Simulation summary

Crystal, Symmetry, Case, Method, Remark, Result
Bi2O2(TeO3), Aem2, "(120) surface, ending in Te over BiO", r²SCAN+rVV10, -, isotropic part of the surface stress tensor (positive for tension) -0.3 N/m
Y2Bi2O7, P21, "(101) surface, ending in 3 O over Bi, BiO2, BiO, YO2, BiO, Y, YO2 and YO3, from the bulk band edges", HSE06, -, ionization energy 6.3 eV
hexagonal La2O3, -, O self-interstitial adjacent to a F-for-O substitution (O_i–F_O), HSE06, the host may rearrange around F_O–O_i(-3), binding energy of the complex (> 0 is attractive) for F_O^1- + O_i^2- -> (F_O-O_i)^3- 1.07 eV
Ag2Sn3Se4, C2/m, "(110) surface, outermost layer Sn, subsurface AgSe", r²SCAN+rVV10, -, change in distance of the outermost Sn atoms from the slab midplane on relaxation -0.50 angstrom
post-perovskite CaIrO3, -, "(100) surface, outermost layer CaIrO3, subsurface CaIrO3", r²SCAN, -, γ_surf 2.1 J m-2
Zn0.375Mg0.625V2O4, I41/a, random alloy, r²SCAN+U, -, mean Zn–O NN distance 1.97 angstrom; mean Mg–O NN distance 1.97 angstrom
InAl4Sb5, Imm2, "Mg-for-Al substitution (MgAl), Wyckoff position 4d (0, 0.2, 0.0), growth conditions most favorable for the defect", r²SCAN+rVV10 with HSE06 band edges, -, "E_f(q = 0, EF = E_VBM) 0.82 eV; E_f(q = -1, EF = E_VBM) 0.85 eV"
Y4Co2InGe4, C2/m, "(010) surface, ending in Y4Co2InGe4 over Y4Co2InGe4", r²SCAN, -, change in distance of the outermost Y atoms from the slab midplane on relaxation -0.02 angstrom; change in distance of the outermost Co atoms from the slab midplane on relaxation -0.21 angstrom; change in distance of the outermost In atoms from the slab midplane on relaxation -0.01 angstrom